compound; space group; method; result
orthorhombic LaCoIr; Imma, No. 74; r²SCAN; theoretical band gap 0.00 eV
tetragonal Pt5Au; P4/mmm, No. 123; HSE03; cell volume per atom 15.6 Å³ per atom